Calculated properties

Calculations on a (100) slab of Ca-Au-Al compound CaAuAl (P4/nmm) (d_slab = 15.0 Å) with HSE06 yield a calculated band gap E_g of 0.00 eV. With HSE06, we obtain for a neutral Ag-site vacancy (VAg) (next to 8 Ag and 4 Al) in ordered Ag3In0.5Al0.5 (P4/mmm) (periodic cell with 32 atoms) a density of states within about 0.4 eV of the Fermi energy of 0.281 states/eV per atom. Calculations on In replacing Hg (InHg) in silver mercury gallium selenide AgHg2GaSe4 (I-42m) (1-in-8 replacement) with HSE06 yield a calculated largest eigenvalue gap in the neighborhood of the Fermi level of 0.502 eV and a calculated gap between the highest occupied and lowest unoccupied levels of 0.000 eV. With PBEsol, we obtain for a neutral H interstitial in MgZn2WO6 (R3) (40-atom cell, from the pure elements) an energy of formation of 0.64 eV.